amorphous indium gallium zinc oxide with an atomic ratio of In:Ga:Zn = 1:3:2, O atom (neighbours Ga at 1.84 Å (which has 4 O), Ga at 1.84 Å (4 O), Zn at 1.99 Å (4 O)), melt-quench model no. 8, without defects, 1 eV smearing, energy calibration from the experimental ZnO peak position
functional: r²SCAN with half a core hole
remark: not checked against measurements; a learned potential made the glass
peak cross-section of the O K-edge absorption (1st of 3 peaks): 1.00 Mb
peak cross-section of the O K-edge absorption (2nd of 3 peaks): 1.12 Mb
peak cross-section of the O K-edge absorption (3rd of 3 peaks): 0.46 Mb

In-Ga-O in the amorphous phase (In:Ga at. ratio 1:5), O atom (neighbours Ga at 1.81 Å (which has 4 O), Ga at 1.86 Å (4 O), Ga at 2.11 Å (5 O)), melt-quench model no. 6, without defects, 1 eV smearing, energy calibration from the experimental ZnO peak position
functional: LAK with a full core hole on r²SCAN geometries
remark: not checked against measurements; a learned potential made the glass
peak cross-section of the O K-edge absorption (1st of 3 peaks): 1.08 Mb
peak cross-section of the O K-edge absorption (2nd of 3 peaks): 0.87 Mb
peak cross-section of the O K-edge absorption (3rd of 3 peaks): 0.46 Mb

In-Zn-O in the amorphous phase (In:Zn at. ratio 2:1), O atom (neighbours Zn at 1.96 Å (which has 5 O), In at 2.07 Å (5 O), In at 2.25 Å (6 O), In at 2.30 Å (6 O)), melt-quench model no. 5, without defects, 1 eV smearing, energy calibration from the experimental ZnO peak position
functional: r²SCAN with half a core hole
remark: not checked against measurements; a learned potential made the glass
peak cross-section of the O K-edge absorption (1st of 4 peaks): 0.99 Mb
peak cross-section of the O K-edge absorption (2nd of 4 peaks): 0.94 Mb
peak cross-section of the O K-edge absorption (3rd of 4 peaks): 0.50 Mb
peak cross-section of the O K-edge absorption (4th of 4 peaks): 0.43 Mb

In-Ga-O in the amorphous phase (In:Ga at. ratio 3:1), O atom (neighbours In at 2.11 Å (which has 6 O), In at 2.14 Å (5 O), In at 2.15 Å (6 O), In at 2.58 Å (7 O)), melt-quench model no. 7, without defects, 1 eV smearing, energy calibration from the experimental ZnO peak position
functional: r²SCAN with a full core hole
remark: not checked against measurements; a learned potential made the glass
peak cross-section of the O K-edge absorption (1st of 3 peaks): 0.99 Mb
peak cross-section of the O K-edge absorption (2nd of 3 peaks): 0.81 Mb
peak cross-section of the O K-edge absorption (3rd of 3 peaks): 0.35 Mb